Simulation summary

[r2SCAN+rVV10] antipolar o-Hf0.5Zr0.5O2 (100) film (Pbca, freestanding, 6 cation layers thick), Miller indices for a 10.0 × 5.2 × 5.1 Å cell, alternating Hf and Zr planes, 1 × (3 O → 2 N) per face per 27 Å² cell (remark: not checked against measurements): mid-film cation–anion polar displacement (in-plane magnitude) = 0.024 angstrom, magnitude of the out-of-plane cation off-centering relative to the anions at the slab center = 0.003 angstrom